First-principles data

With r2SCAN+rVV10, we obtain for the reaction CH3O3S* + H2O → MeSO3H + OH* at a full inhibitor layer of methanesulfonic acid (bound by MeSO3H → CH3SO3* + ½ H2; 5.4 per nm²) on clean Cu(111) (in-plane cell area 1.48 nm²) (remark: other bonds change too) a qB(reacting H, TS) from Bader charge analysis of 0.65 e. Calculations on interstitial N in a stack of orthorhombic Hf0.5Zr0.5O2 between TiN(111) electrodes (1.4 angstrom from the electrode's outer atomic plane at interface no. 1, 6.3×10¹³ per square centimetre) with HSE06 (remark: one site in one model; run without spin) yield a change in the electrode's Bader electron count caused by the defect of -0.96 and a Bader partial charge of N of -1.86 e. Calculations on a Ga atom (bonded to 5 O; 3.60 Å from the defect) at interstitial H (charge -1; as a hydroxyl; nearest metals Ga at 2.6 Å, In at 2.6 Å, In at 2.6 Å, In at 2.7 Å and In at 3.2 Å) in a-InGaO (In:Ga = 1:1) with r2SCAN (remark: not checked against measurements; a learned potential made the glass; it may ionize in a larger cell; metals trap two of the electrons, and in HSE06 such forms are almost never as stable as charge +1; without the cell's charged background, about 0.2 eV higher per unit of positive charge; with the core hole its sign may differ) yield an initial-state contribution to the Ga 1s binding energy shift from the average over Ga atoms in the defect-free film of -0.07 eV and a Ga 1s binding energy shift without final-state effects, relative to the same atom in the absence of the defect of -0.18 eV. With transition-state theory on r2SCAN+rVV10, we obtain for the reaction Ru(EtCp)2 → C14H17Ru* + H* (by C-H scission; Ru(EtCp)2 = bis(ethylcyclopentadienyl)ruthenium) at a full inhibitor layer of acetylacetone (enol) (bound by Hacac → C5H7O2* + ½ H2; 2.5 per nm²) on clean Ru(0001) (at a gas pressure of 10 Pa, in a 1.57 nm² simulation cell) (remark: not checked against measurements; from a constrained structure, not a true saddle; the inhibitors move aside, over an unknown barrier; with estimated vibrations) an Arrhenius activation energy of the surface reaction starting from the adsorbed state at 250 °C of 0.65 eV, a log10 of the pre-exponential factor for the reaction from the adsorbed state in s⁻¹ at 250 °C of 12.8, a log k (base 10, k in s⁻¹) for the surface reaction from the adsorbed state at 250 °C of 6.6, a log10(k_−1/s⁻¹) for the reverse step at 250 °C of 7.7 and a base-10 logarithm of the reactive sticking coefficient, 250 °C of -3.7. With HSE06-D3(BJ) on r2SCAN+rVV10 geometries, we obtain for one CH4 molecule on free-standing monolayer h-BN with a six-atom hole (one ring) whose 6 rim atoms each carry one H (remark: r2SCAN+rVV10 missed its lab check on the few such cases measured; partly strain, at r2SCAN+rVV10's lattice constant) a permeation TS energy (gas-phase reference) of 2.06 eV and a barrier to pass through the sheet from its deepest physisorption well of 2.19 eV. Calculations on wurtzite AlN with Ca on 8.33% of the cation sites and Hf on 8.33% of the cation sites ((0001) film at -2% biaxial strain, one quasi-random Al40Ca4Hf4N48 cell, single domain) with r2SCAN (remark: the same calculation in r2SCAN+rVV10 missed its lab check) yield a d33,eff of a clamped film along the film normal of 3.61 pm/V. With a collision-limit estimate on ωB97M-V//PBE0-D3(BJ), we obtain for the gas-phase reaction PMe2(hmds) → PMe2 + hmds (hmds: bis(trimethylsilyl)amido) (remark: not checked against measurements) a log10 of an upper bound on the high-pressure rate constant in s⁻¹ at 200 °C of -17.0, a log10 of an upper bound on the high-pressure rate constant in s⁻¹ at 300 °C of -10.4 and a log10 of an upper bound on the high-pressure rate constant in s⁻¹ at 400 °C of -5.8. Calculations on the splitting of a free CClBrI molecule into neutral CClBr and I fragments with CCSD(T)//ωB97X-D3(BJ) (remark: not checked against measurements) yield a D_0 of 1.58 eV. Calculations on the gas-phase reaction InCl2(hmds) → InCl2 + hmds (hmds: bis(trimethylsilyl)amido) with a collision-limit estimate on r2SCAN-D4//PBE0-D3(BJ) (remark: not checked against measurements) yield a log10 of an upper bound on the high-pressure rate constant in s⁻¹ at 200 °C of -12.0, a log10 of an upper bound on the high-pressure rate constant in s⁻¹ at 300 °C of -6.3 and a log10 of an upper bound on the high-pressure rate constant in s⁻¹ at 400 °C of -2.3. With ωB97M-V//ωB97X-D3(BJ), we obtain for the gas-phase dissociative ionization e⁻ + AlF3(NCMe) → AlF2(NCMe) + F⁺ + 2 e⁻ (NCMe: acetonitrile) (remark: not checked against measurements) a thermochemical reaction threshold ΔE(0 K) of 24.65 eV. With PBE0-D3(BJ), we obtain for the gas-phase reaction SI2 → SI + I a S-I bond distance to the departing ligand in the reactant complex of 2.373 Å, a total Wiberg-Mayer bond order to the leaving ligand of 0.99, an inverse compliance constant of the breaking bond of 198 N/m, a q_Bader(LG), reactant (LG = leaving group) of 0.11 e and an electronic dissociation energy to frozen fragments of 198 kJ/mol. Calculations on O at an interstitial site (O_{i}) in zinc-blende InP (charge state q = 0) with r2SCAN (remark: rough, as an atom is too loosely held to be harmonic) yield an O–P stretching force constant for the nearest P atom of 30.3 eV/Å², an O–In stretching force constant for the nearest In atom of 10.2 eV/Å², an O–In stretching force constant for the 2nd nearest In atom of 0.4 eV/Å², an O–P stretching force constant for the 2nd nearest P atom of 1.2 eV/Å² and an O–P bond-stretching force constant k (3rd closest P atom) of 1.1 eV/Å².